{"compound": "Ga₂ScB₃N₆", "space_group": "P3m1", "method": "PET-OMat-S (machine-learned potential)", "formation energy [eV atom⁻¹]": -0.55}
{"compound": "In₄GaAlN₆", "space_group": "Cm", "system": "-3.6% uniaxial strain along [100], other dimensions held", "method": "HSE06@PBE", "computed energy gap [eV]": 1.68}
{"compound": "Ge₅Si₇", "space_group": "Cm", "system": "-0.5% biaxial strain in the (001) plane", "method": "MACE-MPA-0 (machine-learned potential)", "V/N [Å³/atom]": 21.4}
{"compound": "SrHfSb₆", "space_group": "Cm", "method": "DFT (PBE)", "average distance from the Sb site to its first coordination shell [Å]": 3.162}
{"compound": "L12 MnPd₃", "method": "SevenNet-0 (machine-learned potential)", "bulk modulus B_0 [GPa]": 92}
{"compound": "Cu₄Zn₄AsP₃", "space_group": "P4̄3m", "system": "+3% biaxial strain in the (001) plane, other dimensions held", "method": "DFT (PBEsol)", "N(E) within ~0.4 eV of E_F [states/eV per atom]": 0.107}
{"compound": "SiSnO4", "space_group": "P-4m2", "method": "DFT (PBEsol)", "formation energy [eV atom⁻¹]": -1.85}
{"compound": "Au2CuInSn4", "space_group": "Pmn21", "method": "rSCAN", "N(E) within ~0.4 eV of E_F [states/eV per atom]": 0.373}
{"compound": "delta-titanium mononitride", "system": "-1.5% biaxial strain in the (001) plane", "method": "GFN1-xTB (tight binding)", "frequency of the lowest Γ-point optical mode (negative values denote imaginary frequencies) [cm^-1]": 247.1}
{"compound": "NbMo₂", "space_group": "P3̄m1", "method": "DFT-LDA", "N(E) within ~0.2 eV of E_F [states/eV per atom]": 0.525, "Fermi velocity averaged over the Fermi surface [10⁵ m/s]": 8.114}
{"compound": "Ti4VCN4", "space_group": "Immm", "method": "MACE-MPA-0 (machine-learned potential)", "remark": "without LO-TO splitting", "highest optical phonon frequency at Γ [cm^-1]": 643}
{"compound": "MoGeSi", "space_group": "P4/mmm", "system": "+1.5% biaxial strain in the (001) plane, other dimensions held", "method": "DFT (PBEsol)", "N(E) within ~0.2 eV of E_F [states/eV per atom]": 0.144, "strain energy E_s [meV per atom]": 8.802, "half-trace of the in-plane stress tensor (compression negative) [GPa]": 6.834}
{"compound": "WSiC₂", "space_group": "I4̄2d", "system": "+1% biaxial strain in the (001) plane", "method": "DFT (PBEsol)", "cell parameter a [Å]": 4.670, "c [Å]": 8.554, "mass density [g/cm^3]": 8.401, "average distance from each atom to its closest neighbor [Å]": 1.933, "shortest Si–neighbor distance in the first coordination shell [Å]": 1.896, "longest center-to-vertex distance in the Si coordination polyhedron [Å]": 1.896}
{"compound": "cubic rubidium zinc fluoride", "system": "+1.5% biaxial strain in the (111) plane", "method": "HSE06@PBE", "computed energy gap [eV]": 5.98}
{"compound": "B1 silicon carbide", "method": "PBE+D3", "formation energy [eV atom⁻¹]": 0.43, "measured": "SiC (phase not stated): formation enthalpy = -67 kJ/mol (298 K)"}
{"compound": "MoH", "space_group": "P4₂/mmc", "method": "TPSS", "V/N [Å³/atom]": 9.5}
{"compound": "Sr3MnGe2O9", "space_group": "C2/c", "method": "PBE+U", "magnetic moment per atom [μB per atom]": 0.20}
{"compound": "SrAs₂O₆", "space_group": "P3̄1m", "method": "DFT-LDA", "computed smallest direct gap [eV]": 3.994}
{"compound": "Lu₂Si₂O₇ (lutetium pyrosilicate)", "space_group": "Fd3̄m", "system": "-1% uniaxial strain along [110]", "method": "MS2", "remark": "doubtful", "directional harmonic mean hole mass ⟨1/m_h*⟩⁻¹ [mₑ]": 1.335}
{"compound": "ZrS₂ (zirconium(IV) sulfide)", "space_group": "I4̄2d", "method": "HSE06 hybrid DFT", "computed energy gap [eV]": 2.84, "measured": "ZrS2 (P-3m1): band gap = 1.82 eV"}
{"compound": "CdHg₃S₄", "space_group": "P3m1", "method": "PET-OMat-S+D3(BJ) (machine-learned potential)", "V/N [Å³/atom]": 25.8}
{"compound": "Mg₂ZnSSe₂", "space_group": "I4̄m2", "method": "DFT (PBE)", "directional harmonic mean hole mass ⟨1/m_h*⟩⁻¹ [mₑ]": 0.474}
{"compound": "In3Ga3P5As", "space_group": "P3m1", "system": "+4.5% shear strain between [1-100] and [0001]", "method": "GFN1-xTB (tight binding)", "strain energy E_s [meV per atom]": 3.119, "shear stress [GPa]": 0.901}
{"compound": "AgNiZn", "space_group": "P-62m", "method": "DFT (PBE)", "remark": "doubtful: it includes the strain energy of another functional's geometry", "formation energy [eV atom⁻¹]": 0.11}
{"compound": "MgCdPI", "space_group": "P3m1", "system": "-1% biaxial strain in the (0001) plane", "method": "DFT-LDA", "strain energy E_s [meV per atom]": 2.169, "half-trace of the in-plane stress tensor (compression negative) [GPa]": -1.159}
{"compound": "SnTiC2", "space_group": "R-3m", "method": "DFT (PBEsol)", "N(E) within ~0.2 eV of E_F [states/eV per atom]": 0.214, "Fermi velocity averaged over the Fermi surface [10⁵ m/s]": 5.132}
{"compound": "BiVSe₄", "space_group": "Cmcm", "system": "on the lattice of BiPSe4", "method": "SCAN", "computed energy gap [eV]": 0.26}
{"compound": "chalcopyrite copper gallium selenide", "space_group": "I4̄2d", "system": "+2% uniaxial strain along [110]", "method": "DFT (PBEsol)", "cell parameter a [Å]": 5.631, "c [Å]": 10.95, "mass density [g/cm^3]": 5.573, "average distance from each atom to its closest neighbor [Å]": 2.400, "shortest Se–neighbor distance in the first coordination shell [Å]": 2.388, "longest center-to-vertex distance in the Se coordination polyhedron [Å]": 2.445, "measured": "unstrained CuGaSe2 (I-42d): a = 5.61 Å (298 K); unstrained CuGaSe2 (chalcopyrite, I-42d): density = 5.56 g/cm³"}
{"compound": "Li₂Mg₂CS", "space_group": "P4mm", "method": "WC", "formation energy [eV atom⁻¹]": -0.31}
{"compound": "FeCoB2", "space_group": "P21/m", "system": "-0.75% uniaxial strain along [010]", "method": "DFT (PBE)", "N(E) within ~0.2 eV of E_F [states/eV per atom]": 0.649, "near-E_F spin polarization [%]": -65.69, "largest single-site spin moment (m_max) [μB]": 1.110, "strain energy E_s [meV per atom]": 0.395, "σ_uniaxial (tensile > 0) [GPa]": -2.169}
{"compound": "Ge₃Si₃N₈", "space_group": "P6̄", "method": "PET-OMAD-S (machine-learned potential)", "V/N [Å³/atom]": 11.4}
{"compound": "Al2InGaS6", "space_group": "R3", "system": "at 6 GPa", "method": "PBE+D3(BJ)", "computed energy gap [eV]": 1.72}